AlH3 on Mo(110) by optB88-vdW//rev-vdW-DF2 (remark: the same calculation in rev-vdW-DF2 missed its lab check on binding energies; some starts fell apart, so it may be short-lived) -> harmonic free energy of adsorption at 10 Pa (200 °C) -1.89 eV, harmonic free energy of adsorption at 10 Pa (300 °C) -1.65 eV, harmonic free energy of adsorption at 10 Pa (400 °C) -1.42 eV
gaseous PbBr3⁺, singlet, rearranged, cation of: lead tribromide by ωB97X-D3(BJ) -> zero-point energy 0.055 eV